Relaxed structures from a DFT study of these cases:
- a Ga dangling bond (backed by two As and one O) with Si in place of the Ga near the interface of Al2O3 on Ga-terminated GaAs(001)
- a Ga dangling bond (backed by two As and one O) near the interface of Al2O3 on Ga-terminated GaAs(001)

They can include metastable forms and reference structures, such as a clean host or a free molecule. Learned potentials proposed many of the starting structures, and made any amorphous part.

A periodic cell (Al56As48Ga55HO95Si, charge +1, net moment 1 μB), relaxed in r2SCAN:
256
Lattice="11.3358 0 0 0 11.3358 0 -0.0466 0.1965 31.2178" pbc="T T T"
Ga 8.666 8.698 0.17
Ga 2.571 8.819 0.245
Ga 8.164 2.74 0.266
O 1.745 4.096 0.256
Ga 5.794 5.498 0.33
Ga 0.13 11.255 0.321
Ga 5.269 0.471 0.501
Ga 2.866 2.907 0.992
As 9.816 4.289 1.391
As 1.26 7.149 1.483
As 7.063 7.264 1.488
As 4.103 10.055 1.713
As 9.896 10.059 1.747
As 1.339 1.334 1.918
As 6.968 1.459 1.884
As 4.373 4.442 1.967
Ga 8.461 5.741 2.92
Ga 11.224 2.965 2.997
Ga 2.697 5.844 3.045
Ga 5.612 8.604 3.007
Ga 11.299 8.535 3.057
Ga 8.453 0.043 3.205
Ga 5.707 2.968 3.339
Ga 2.786 11.348 3.302
As 9.852 1.562 4.516
As 1.333 4.348 4.458
As 9.852 7.125 4.451
As 4.169 7.226 4.472
As 7.003 9.956 4.538
As 4.207 1.508 4.62
As 7.139 4.436 4.578
As 1.326 9.924 4.592
Ga 11.265 0.101 5.919
Ga 2.743 2.947 5.942
Ga 5.599 5.806 5.904
Ga 11.274 5.751 5.905
Ga 8.45 8.536 5.914
Ga 5.631 0.077 5.986
Ga 8.482 2.956 5.978
Ga 2.791 8.578 5.98
As 4.195 4.368 7.331
As 9.858 9.998 7.327
As 1.346 1.502 7.364
As 7.049 1.526 7.368
As 9.891 4.354 7.386
As 1.356 7.157 7.36
As 7.018 7.175 7.374
As 4.198 10.006 7.388
Ga 2.775 0.086 8.785
Ga 8.469 0.09 8.751
Ga 5.603 2.941 8.758
Ga 11.275 2.917 8.787
Ga 2.788 5.765 8.766
Ga 8.444 5.751 8.781
Ga 5.621 8.606 8.796
Ga 11.288 8.605 8.764
As 4.205 1.507 10.182
As 9.863 1.486 10.212
As 1.369 4.341 10.164
As 7.025 4.335 10.211
As 4.186 7.196 10.204
As 9.86 7.191 10.183
As 1.367 10.005 10.229
As 7.057 10.039 10.183
Ga 5.65 0.11 11.599
Ga 11.296 0.101 11.646
Ga 2.755 2.91 11.558
Ga 8.415 2.874 11.623
Ga 5.618 5.794 11.599
Ga 11.306 5.776 11.562
Ga 8.458 8.622 11.595
Ga 2.786 8.591 11.668
As 4.159 4.343 12.932
As 9.891 4.322 12.94
As 7.002 7.265 13.022
As 4.263 10.044 13.037
As 1.385 1.538 13.052
As 7.004 1.487 13.128
As 1.36 7.127 13.068
As 9.889 9.985 13.056
Ga 8.49 5.795 14.241
Ga 2.893 0.166 14.424
Ga 5.464 2.962 14.409
Ga 11.293 2.995 14.434
Ga 2.801 5.665 14.443
Ga -0.009 8.594 14.487
Ga 8.453 11.331 14.496
Ga 5.588 8.625 14.558
As 6.944 4.51 15.62
As 9.879 1.516 15.8
As 9.861 7.049 15.817
As 1.592 9.977 15.776
As 4.043 7.188 15.884
As 4.125 1.641 15.986
As 1.378 4.311 15.967
As 7.085 9.969 16.089
Ga 8.228 2.922 16.886
Ga 0.233 0.206 16.979
Si 5.697 5.971 17.044
Ga 5.817 0.414 17.231
Ga 0.185 5.981 17.319
Ga 8.253 8.079 17.305
Ga 2.412 2.71 17.604
Ga 2.626 8.633 17.707
O 7.008 1.792 17.863
O 6.645 7.098 17.857
O 0.907 7.69 17.906
O 1.308 1.235 18.195
O 8.7 3.724 18.449
O 11.182 10.405 18.423
O 4.341 8.43 18.585
O 4.78 11.274 18.698
Al 11.094 8.701 18.812
O 11.261 5.091 18.92
O 9.407 8.011 18.85
O 2.915 3.888 18.967
O 2.339 9.979 19.228
Al 7.545 2.432 19.484
Al 5.757 7.634 19.568
Al 1.123 11.288 19.564
Al 10.031 3.885 19.669
Al 4.068 9.775 19.763
O 6.356 3.783 20.021
Al 5.207 0.807 20.135
Al 4.371 4.019 20.127
Al 1.371 4.766 20.138
O 4.877 6.018 20.143
O 6.921 0.781 20.307
O 9.141 2.312 20.287
O 0.363 3.172 20.332
O 1.872 6.608 20.286
O 7.303 6.906 20.336
O 6.104 9.339 20.36
Al 8.849 7.685 20.575
O -0.029 8.598 20.584
O 4.348 2.232 20.747
O 9.027 4.922 20.84
Al 7.217 5.191 20.774
O 10.894 11.28 20.765
O 1.856 0.876 21.006
Al 3.458 6.672 21.036
O 3.936 8.403 21.098
O 8.73 9.364 21.105
Al 7.334 10.509 21.184
O 4.285 11.004 21.189
Al 9.738 1.131 21.344
O 3.051 4.65 21.279
Al 0.555 7.075 21.412
O 0.285 5.293 21.641
Al 10.395 9.803 21.591
Al 0.9 2.21 21.666
Al 3.375 1.171 21.852
O 9.859 7.132 22.039
O 8.563 0.246 22.211
Al 5.016 9.278 22.262
Al 9.969 5.261 22.391
O 6.732 5.199 22.488
O 10.764 1.858 22.606
O 2.168 2.726 22.823
O 6.466 10.327 22.819
O 3.539 6.562 22.9
Al 2.966 4.469 23.044
O 1.037 7.674 23.018
O 6.043 7.869 23.019
O 6.659 2.106 23.25
O 9.004 3.851 23.291
Al 5.38 6.186 23.329
O 10.748 9.686 23.319
O 3.987 0.826 23.473
Al 7.213 3.793 23.494
O 4.62 4.377 23.614
O 3.7 9.392 23.577
Al 7.657 0.341 23.749
Al 10.629 7.615 23.835
Al 2.624 7.909 23.812
Al 9.832 2.46 23.995
O 10.622 5.818 24.019
Al 7.145 8.844 24.089
O 1.484 0.677 24.282
Al 5.335 1.606 24.282
Al 0.373 10.657 24.477
Al 3.071 10.88 24.471
Al 1.528 2.561 24.625
O 2.015 4.436 24.563
O 8.246 10.182 24.553
O 8.765 7.803 24.677
O 8.757 1.389 24.827
O 11.148 3.083 24.954
O 1.756 9.668 25.017
O 6.811 4.216 25.143
O 5.288 6.286 25.077
O 6.421 0.486 25.205
Al 5.002 4.449 25.411
Al 10.862 4.804 25.401
O 4.674 2.64 25.516
O 2.312 7.171 25.478
Al 9.469 9.381 25.515
O 11.007 8.165 25.574
O 6.105 8.952 25.613
O 10.601 10.772 25.828
O 3.982 11.382 25.946
Al 2.235 5.45 26.032
Al 1.32 8.451 26.249
O 9.381 5.13 26.325
Al 5.845 7.333 26.344
Al 7.794 1.144 26.418
O 2.023 2.298 26.379
Al 5.649 10.518 26.383
Al 8.954 7.089 26.51
Al 3.701 1.723 26.611
O 3.75 4.853 26.644
Al 7.598 4.565 26.709
O 0.614 5.229 26.741
O 7.329 6.5 26.814
O 7.921 2.778 27.028
O 8.858 8.901 27.099
O 4.605 7.227 27.584
Al 10.541 11.088 27.559
O 6.688 11.484 27.609
O 9.079 0.688 27.798
Al 0.86 2.296 27.785
O 6.041 4.52 27.788
O 2.084 9.009 27.762
O 4.828 9.829 27.857
O 0.703 0.55 28.025
O 10.671 3.159 27.991
O 9.94 6.911 28
Al 10.394 5.168 28.107
O 4.348 1.668 28.225
Al 4.498 5.532 28.262
Al 9.009 2.647 28.425
Al 3.741 8.527 28.4
O 11.005 9.691 28.505
O 8.618 4.508 28.738
Al 9.65 8.543 28.772
Al 4.816 11.301 28.789
Al 1.42 10.345 28.927
O 1.861 2.838 29.128
O 3.006 5.399 29.093
Al 7.687 11.451 29.223
Al 6.941 4.847 29.286
O 3.016 11.287 29.305
Al 3.135 1.717 29.546
O 0.089 5.337 29.591
O 5.667 6.016 29.731
O 8.425 9.839 29.715
Al 1.708 4.579 29.798
O 8.28 1.844 29.876
O 3.516 8.482 30.079
O 6.007 11.445 30.09
H 10.776 0.958 30.401
O 9.783 7.723 30.475
O 1.165 10.133 30.71
O 6.905 4.22 30.925
O 3.945 1.972 31.064
Ga 10.855 6.258 31.148

A periodic cell (Al56As48Ga55HO95Si, charge +1, net moment 1 μB), relaxed in r2SCAN:
256
Lattice="11.3358 0 0 0 11.3358 0 -0.0466 0.1965 31.2178" pbc="T T T"
Ga 8.666 8.701 0.169
Ga 2.571 8.821 0.243
Ga 8.164 2.743 0.264
O 1.746 4.099 0.256
Ga 5.793 5.5 0.328
Ga 0.129 11.258 0.318
Ga 5.269 0.473 0.5
Ga 2.868 2.909 0.99
As 9.817 4.291 1.388
As 1.261 7.151 1.48
As 7.064 7.266 1.485
As 4.103 10.056 1.71
As 9.897 10.062 1.744
As 1.34 1.336 1.915
As 6.969 1.461 1.882
As 4.374 4.444 1.964
Ga 8.462 5.743 2.916
Ga 11.226 2.967 2.993
Ga 2.698 5.846 3.041
Ga 5.613 8.607 3.003
Ga 11.3 8.537 3.053
Ga 8.454 0.046 3.201
Ga 5.708 2.97 3.336
Ga 2.787 11.351 3.298
As 9.854 7.127 4.446
As 9.854 1.564 4.511
As 1.335 4.35 4.452
As 4.171 7.229 4.466
As 7.005 9.958 4.533
As 4.209 1.51 4.615
As 7.142 4.438 4.573
As 1.328 9.927 4.587
Ga 11.268 0.103 5.913
Ga 2.746 2.95 5.936
Ga 5.601 5.809 5.897
Ga 11.277 5.753 5.899
Ga 8.453 8.539 5.907
Ga 5.633 0.079 5.98
Ga 8.485 2.958 5.972
Ga 2.794 8.58 5.974
As 4.199 4.37 7.323
As 9.861 10 7.319
As 1.349 1.504 7.357
As 7.053 1.527 7.361
As 9.895 4.356 7.378
As 1.36 7.159 7.353
As 7.021 7.177 7.366
As 4.201 10.008 7.382
Ga 8.473 0.091 8.744
Ga 5.607 2.943 8.748
Ga 2.778 0.088 8.777
Ga 11.279 2.918 8.78
Ga 2.792 5.766 8.758
Ga 8.448 5.754 8.77
Ga 5.626 8.607 8.788
Ga 11.293 8.608 8.755
As 4.208 1.511 10.172
As 9.868 1.486 10.204
As 1.373 4.342 10.155
As 7.032 4.336 10.199
As 4.19 7.198 10.194
As 9.865 7.192 10.17
As 1.371 10.007 10.22
As 7.061 10.039 10.175
Ga 11.31 5.778 11.549
Ga 5.653 0.114 11.585
Ga 11.301 0.102 11.639
Ga 2.757 2.91 11.55
Ga 8.425 2.88 11.611
Ga 5.627 5.798 11.583
Ga 8.465 8.62 11.583
Ga 2.794 8.596 11.659
As 4.169 4.342 12.919
As 9.903 4.323 12.93
As 1.393 1.536 13.048
As 7.016 7.255 13.007
As 4.272 10.048 13.025
As 9.896 9.982 13.048
As 7.01 1.493 13.108
As 1.364 7.129 13.052
Ga 8.482 5.763 14.247
Ga 2.898 0.158 14.419
Ga 5.46 2.952 14.398
Ga 11.304 3 14.426
Ga 2.798 5.654 14.419
Ga -0.007 8.584 14.481
Ga 5.602 8.615 14.549
Ga 8.461 11.346 14.472
As 6.944 4.469 15.639
As 9.89 1.514 15.791
As 9.861 7.05 15.813
As 1.589 9.974 15.778
As 3.961 7.224 15.886
As 4.121 1.641 15.982
As 1.38 4.318 15.968
As 7.092 10.004 16.07
Si 6.065 6.502 16.478
Ga 8.245 2.896 16.899
Ga 0.24 0.21 16.977
Ga 5.814 0.424 17.231
Ga 0.182 5.991 17.323
Ga 8.306 8.166 17.3
Ga 2.415 2.713 17.598
Ga 2.597 8.67 17.741
O 7.013 1.785 17.875
O 6.666 7.182 17.874
O 0.898 7.7 17.921
O 1.309 1.24 18.196
O 11.184 10.414 18.427
O 8.709 3.715 18.452
O 4.322 8.434 18.582
O 4.781 11.277 18.699
Al 11.095 8.714 18.831
O 11.261 5.094 18.921
O 9.414 8.029 18.862
O 2.929 3.887 18.956
O 2.339 9.993 19.241
Al 7.542 2.432 19.494
Al 5.746 7.615 19.532
Al 1.118 11.3 19.57
Al 10.031 3.886 19.674
Al 4.076 9.775 19.772
O 6.35 3.784 20.015
Al 5.202 0.811 20.138
Al 4.365 4.02 20.129
Al 1.364 4.773 20.144
O 4.861 6.013 20.117
O 6.916 0.78 20.315
O 9.133 2.319 20.305
O 0.361 3.175 20.335
O 1.863 6.611 20.288
O 7.292 6.902 20.329
O 6.085 9.333 20.36
Al 8.835 7.685 20.577
O -0.023 8.612 20.599
O 4.345 2.236 20.753
O 9.024 4.927 20.839
Al 7.213 5.19 20.769
O 10.886 11.284 20.769
O 1.851 0.882 21.012
Al 3.454 6.674 21.028
O 3.917 8.406 21.105
O 8.719 9.363 21.109
Al 7.323 10.506 21.186
O 4.281 11.009 21.191
O 3.04 4.648 21.277
Al 9.731 1.133 21.353
Al 0.55 7.081 21.417
O 0.279 5.297 21.644
Al 10.384 9.808 21.598
Al 0.896 2.215 21.672
Al 3.371 1.173 21.856
O 9.854 7.136 22.037
O 8.56 0.241 22.216
Al 5.011 9.27 22.263
Al 9.963 5.265 22.392
O 6.725 5.196 22.483
O 10.76 1.861 22.612
O 2.164 2.73 22.828
O 6.461 10.321 22.821
O 3.536 6.557 22.896
Al 2.962 4.474 23.045
O 1.032 7.674 23.024
O 6.04 7.865 23.021
O 6.656 2.105 23.25
O 9 3.854 23.291
Al 5.377 6.183 23.329
O 10.741 9.687 23.326
O 3.982 0.827 23.476
Al 7.209 3.792 23.492
O 4.616 4.374 23.615
O 3.698 9.39 23.582
Al 7.653 0.342 23.751
Al 10.625 7.619 23.839
Al 2.623 7.907 23.811
Al 9.828 2.465 23.999
O 10.615 5.822 24.02
Al 7.14 8.846 24.089
O 1.48 0.68 24.283
Al 5.331 1.607 24.283
Al 0.369 10.66 24.481
Al 3.068 10.879 24.474
Al 1.525 2.564 24.627
O 2.01 4.441 24.564
O 8.241 10.184 24.557
O 8.763 7.806 24.677
O 8.753 1.391 24.828
O 11.145 3.087 24.956
O 1.751 9.673 25.02
O 6.809 4.217 25.141
O 5.284 6.286 25.076
O 6.417 0.488 25.206
Al 4.999 4.449 25.412
Al 10.861 4.808 25.402
O 4.672 2.641 25.518
O 2.311 7.173 25.479
Al 9.465 9.384 25.517
O 11.004 8.166 25.578
O 6.101 8.953 25.613
O 10.596 10.775 25.83
O 3.978 11.383 25.948
Al 2.233 5.453 26.034
Al 1.318 8.453 26.249
O 9.379 5.132 26.325
Al 5.842 7.333 26.343
Al 7.79 1.145 26.42
O 2.021 2.301 26.38
Al 5.646 10.518 26.384
Al 8.951 7.091 26.511
Al 3.698 1.723 26.612
O 3.747 4.854 26.645
Al 7.596 4.566 26.707
O 0.611 5.233 26.743
O 7.326 6.501 26.812
O 7.918 2.78 27.028
O 8.854 8.902 27.1
O 4.602 7.228 27.583
Al 10.538 11.09 27.561
O 6.686 11.485 27.608
O 9.076 0.69 27.8
Al 0.858 2.298 27.787
O 6.039 4.521 27.786
O 2.083 9.01 27.762
O 4.827 9.829 27.857
O 0.701 0.552 28.026
O 10.669 3.161 27.991
O 9.936 6.913 28.001
Al 10.392 5.17 28.108
O 4.346 1.67 28.226
Al 4.496 5.533 28.262
Al 9.007 2.649 28.425
Al 3.74 8.528 28.4
O 11.003 9.692 28.504
O 8.616 4.51 28.738
Al 9.648 8.545 28.772
Al 4.815 11.302 28.789
Al 1.418 10.347 28.926
O 1.859 2.839 29.129
O 3.004 5.4 29.092
Al 7.686 11.453 29.223
Al 6.939 4.848 29.285
O 3.015 11.288 29.304
Al 3.133 1.717 29.546
O 0.087 5.339 29.591
O 5.666 6.017 29.729
O 8.424 9.841 29.715
Al 1.707 4.581 29.798
O 8.278 1.847 29.876
O 3.516 8.481 30.079
O 6.006 11.446 30.089
H 10.775 0.963 30.4
O 9.783 7.726 30.475
O 1.164 10.135 30.709
O 6.904 4.222 30.924
O 3.946 1.974 31.063
Ga 10.854 6.261 31.147

A periodic cell (Al56As48Ga55HO95Si, charge +2), relaxed in r2SCAN:
256
Lattice="11.3358 0 0 0 11.3358 0 -0.0466 0.1965 31.2178" pbc="T T T"
Ga 8.662 8.7 0.181
Ga 8.162 2.739 0.267
O 1.761 4.107 0.263
Ga 5.791 5.487 0.337
Ga 2.566 8.816 0.254
Ga 0.125 11.25 0.331
Ga 5.268 0.47 0.51
Ga 2.871 2.907 0.998
As 9.818 4.281 1.394
As 1.265 7.138 1.486
As 7.065 7.254 1.489
As 4.107 10.046 1.716
As 9.901 10.05 1.758
As 1.346 1.329 1.919
As 6.976 1.45 1.886
As 4.381 4.431 1.979
Ga 8.467 5.731 2.919
Ga 11.231 2.957 2.995
Ga 2.704 5.834 3.046
Ga 5.619 8.594 3.005
Ga 11.309 8.524 3.058
Ga 8.46 0.035 3.207
Ga 5.719 2.954 3.342
Ga 2.794 11.34 3.301
As 9.866 7.11 4.45
As 9.867 1.548 4.516
As 1.346 4.333 4.457
As 4.183 7.21 4.472
As 7.015 9.941 4.538
As 4.222 1.492 4.62
As 7.154 4.421 4.579
As 1.341 9.91 4.591
Ga 11.282 0.085 5.912
Ga 2.759 2.931 5.935
Ga 11.291 5.736 5.898
Ga 5.615 5.789 5.898
Ga 8.469 8.521 5.905
Ga 5.648 0.061 5.98
Ga 8.499 2.941 5.973
Ga 2.809 8.562 5.972
As 4.217 4.343 7.329
As 9.881 9.979 7.323
As 1.368 1.48 7.359
As 7.072 1.506 7.365
As 9.912 4.335 7.379
As 1.38 7.138 7.356
As 7.044 7.152 7.366
As 4.221 9.983 7.383
Ga 8.495 0.07 8.74
Ga 5.627 2.916 8.75
Ga 2.799 0.061 8.77
Ga 11.296 2.896 8.771
Ga 2.812 5.742 8.754
Ga 8.471 5.732 8.767
Ga 5.651 8.582 8.777
Ga 11.316 8.586 8.752
As 4.234 1.468 10.175
As 9.894 1.464 10.205
As 1.393 4.312 10.152
As 7.055 4.313 10.201
As 4.223 7.17 10.189
As 9.895 7.165 10.174
As 1.397 9.982 10.225
As 7.092 10.005 10.171
Ga 2.775 2.869 11.531
Ga 0.005 5.751 11.546
Ga -0.007 0.082 11.634
Ga 8.444 2.851 11.602
Ga 5.653 5.771 11.58
Ga 2.822 8.557 11.642
Ga 8.507 8.603 11.578
Ga 5.684 11.4 11.578
As 4.188 4.304 12.895
As 9.928 4.291 12.929
As 7.051 7.241 13.011
As 4.294 10.001 13.035
As 7.043 1.44 13.099
As 1.425 1.505 13.054
As 1.413 7.093 13.05
As 9.935 9.961 13.053
Ga 8.564 5.793 14.224
Ga 5.458 2.875 14.338
Ga 2.938 0.135 14.428
Ga 0.004 2.975 14.424
Ga 2.829 5.596 14.41
Ga 0.056 8.567 14.457
Ga 5.667 8.627 14.542
Ga 8.486 11.304 14.481
As 6.996 4.377 15.536
As 9.932 1.479 15.779
As 9.938 7.056 15.793
As 1.643 9.94 15.784
As 4.048 7.139 15.882
As 4.148 1.625 15.985
As 1.404 4.296 15.975
As 7.121 9.976 16.104
Si 5.939 6.124 16.62
Ga 8.31 2.867 16.897
Ga 0.276 0.178 16.979
Ga 5.849 0.434 17.24
Ga 0.219 5.984 17.318
Ga 8.352 8.109 17.268
Ga 2.425 2.701 17.614
O 6.847 6.985 17.608
Ga 2.602 8.695 17.793
O 7.057 1.784 17.861
O 0.926 7.698 17.939
O 1.326 1.222 18.201
O 8.709 3.737 18.433
O 11.212 10.389 18.428
O 4.375 8.49 18.558
O 4.789 11.364 18.72
Al 11.088 8.693 18.841
O 11.252 5.113 18.917
O 9.411 7.999 18.862
O 2.934 3.881 18.963
O 2.369 10.004 19.274
Al 7.537 2.464 19.488
Al 1.108 11.299 19.589
Al 10.004 3.933 19.68
Al 4.132 9.885 19.715
Al 5.548 7.714 19.837
O 6.324 3.795 19.984
Al 4.334 4.026 20.15
Al 5.202 0.869 20.19
Al 1.313 4.794 20.169
O 4.813 5.953 20.159
O 6.915 0.843 20.33
O 9.116 2.378 20.325
O 0.344 3.193 20.338
O 1.836 6.636 20.32
O 7.182 6.968 20.29
O 6.083 9.457 20.366
Al 8.772 7.697 20.565
O -0.031 8.635 20.606
Al 7.134 5.232 20.738
O 4.322 2.268 20.81
O 8.956 5.01 20.799
O 10.858 11.307 20.751
O 1.829 0.892 21.02
O 4.115 8.291 21.036
Al 3.403 6.599 21.092
O 8.695 9.386 21.081
Al 7.328 10.562 21.2
O 4.256 11.027 21.197
Al 9.717 1.166 21.349
O 2.976 4.656 21.308
Al 0.5 7.102 21.431
O 0.202 5.321 21.622
Al 10.354 9.829 21.593
Al 0.876 2.23 21.675
Al 3.334 1.192 21.888
O 9.8 7.17 22.035
O 8.559 0.261 22.22
Al 5.017 9.317 22.283
Al 9.894 5.298 22.386
O 6.687 5.224 22.465
O 10.746 1.878 22.612
O 2.152 2.717 22.841
O 6.455 10.363 22.832
O 3.509 6.586 22.928
O 0.996 7.674 23.035
O 6.039 7.894 23.028
Al 2.942 4.45 23.08
O 6.629 2.117 23.248
O 8.963 3.865 23.253
O 10.723 9.7 23.317
Al 5.356 6.211 23.35
O 3.972 0.825 23.487
Al 7.171 3.809 23.477
O 3.655 9.399 23.524
O 4.601 4.394 23.623
Al 7.643 0.354 23.763
Al 10.584 7.633 23.849
Al 2.572 7.93 23.846
Al 9.799 2.488 23.99
O 10.572 5.833 24.011
Al 7.143 8.851 24.117
O 1.466 0.671 24.293
Al 5.32 1.61 24.296
Al 0.354 10.651 24.482
Al 3.051 10.883 24.474
Al 1.492 2.558 24.648
O 1.982 4.437 24.58
O 8.236 10.197 24.567
O 8.742 7.818 24.686
O 8.739 1.406 24.825
O 11.116 3.102 24.95
O 1.744 9.645 25.002
O 6.798 4.23 25.134
O 5.275 6.3 25.091
O 6.408 0.498 25.215
Al 4.993 4.457 25.43
Al 10.841 4.825 25.399
O 4.651 2.647 25.52
O 2.283 7.172 25.5
Al 9.45 9.394 25.542
O 10.982 8.175 25.582
O 6.086 8.963 25.621
O 10.595 10.775 25.841
O 3.963 11.381 25.947
Al 2.213 5.452 26.056
O 9.361 5.144 26.323
Al 1.292 8.453 26.271
Al 7.784 1.15 26.427
O 2 2.299 26.39
Al 5.833 7.344 26.361
Al 5.637 10.528 26.399
Al 8.938 7.094 26.529
Al 3.682 1.723 26.618
O 3.732 4.857 26.647
Al 7.586 4.572 26.708
O 0.587 5.24 26.746
O 7.313 6.508 26.823
O 7.906 2.786 27.026
O 8.837 8.903 27.115
O 4.59 7.234 27.592
Al 10.534 11.098 27.573
O 6.687 11.484 27.612
O 9.073 0.698 27.797
Al 0.846 2.301 27.806
O 6.021 4.525 27.776
O 2.072 9.021 27.768
O 4.813 9.836 27.864
O 0.695 0.555 28.043
O 10.657 3.166 27.997
O 9.931 6.916 28.01
Al 10.381 5.171 28.117
O 4.331 1.662 28.23
Al 4.476 5.539 28.267
Al 8.995 2.652 28.425
Al 3.727 8.531 28.407
O 10.995 9.692 28.507
O 8.598 4.513 28.733
Al 9.639 8.548 28.787
Al 4.794 11.297 28.81
Al 1.408 10.348 28.943
O 1.854 2.846 29.139
O 2.964 5.425 29.067
Al 7.676 11.452 29.232
Al 6.918 4.837 29.283
O 3.001 11.29 29.326
Al 3.124 1.72 29.558
O 0.071 5.333 29.603
O 5.637 5.995 29.736
O 8.421 9.843 29.726
Al 1.696 4.588 29.806
O 8.27 1.846 29.876
O 3.509 8.487 30.085
O 5.998 11.443 30.095
H 10.767 0.955 30.414
O 9.779 7.726 30.486
O 1.153 10.123 30.721
O 6.901 4.216 30.925
O 3.949 1.974 31.069
Ga 10.846 6.26 31.158
